First-principles data

| formula | symmetry | system | functional | quadrupole coupling eQVzz/h of ⁶⁹Ga [MHz] | net spin on the atom (in its Voronoi cell) [electrons] |
|---|---|---|---|---|---|
| wurtzite GaN | P6_3mc | Ga-site Na, charge -1, spin 1/2, about Cs symmetry, nucleus: Ga with 4 N at 1.93 to 1.94 Å, 1.94 Å from the atom with the most spin, mean of 2 alike | DD-PBE0 on HSE06 geometries | 14.5 | -0.006 |